Simulation summary

r²SCAN predicts that a neutral Pd-on-Te antisite (PdTe) (next to 1 Pd, 2 Pt and 1 Se) in PtPdTe2Se2 (Pc, monoclinic) (supercell size: 24 atoms) has an average nearest-neighbor outward relaxation at the defect site of -0.010 Å and a max. displacement of host atoms of 0.435 Å.

optB88-vdW predicts that a substitutional Mg impurity at the Mn site (MgMn) in MnNiF6 (R-3, rhombohedral) (substituted fraction x = 1/4) has a total spin moment per cell of 15 μB and a largest local magnetic moment (spin contribution) of 2.731 μB.

PBEsol predicts that a substitutional Co impurity at the Ge site (CoGe) in stannite Cu2HgGeS4 (I-42m, tetragonal) (substituted fraction x = 1/5) has a total spin moment per cell of 1 μB and a largest local magnetic moment (spin contribution) of 0.920 μB.

BEEF-vdW gives a substitutional P impurity at the Sb site (PSb) (site 2 of 3) in Al6AsSb5 (C2, monoclinic) (substituted fraction x = 1/20) (remark: doubtful: it includes the strain energy of another functional's geometry) a substitution energy of -0.63 eV.

optB86b-vdW+U predicts that CsFeI3 (C2/m, monoclinic) has a largest local magnetic moment (spin contribution) of 3.572 μB.

SevenNet-l3i5 (machine-learned potential) gives RuIrO4 (Cmmm, orthorhombic) an E_f of -0.90 eV atom⁻¹.

HSE06 predicts that a neutral Y-on-Sb antisite in YGa2Sb (P4/mmm) (32-atom cell) has a D(E) averaged from about 0.4 eV below to about 0.4 eV above E_F of 0.370 states/eV per atom.

HSE06 predicts that a neutral Sn-on-Te antisite (SnTe) (site 3 of 3) in ordered Sn0.8Ge0.2Te (C2/m, monoclinic) (supercell size: 30 atoms) has a calculated maximum bandgap in the neighbourhood of the Fermi energy of 0.296 eV and a calculated HOMO-LUMO gap of 0.000 eV.